Computed values

* a-HfO2 (6.7 OH/nm²), reaction O-H* + HfCl4 → O-HfCl3* + HCl at a full inhibitor layer of methanethiol (bound by MeSH + OH* → CH3S* + H2O; 3.3 per nm²), less one molecule per cell,, surface cell area 1.19 nm², p = 10 Pa: transition-state theory on rev-vdW-DF2//r²SCAN+rVV10 (remark: not checked against measurements; from a constrained structure, not a true saddle; one patch of a glass that a learned potential made; with estimated vibrations) log10 of the net rate per site in s⁻¹ at 150 °C, ignoring competing reactions 1.7, log10 of the net rate per site in s⁻¹ at 250 °C, ignoring competing reactions 2.2, log10 of the net rate per site in s⁻¹ at 350 °C, ignoring competing reactions 1.7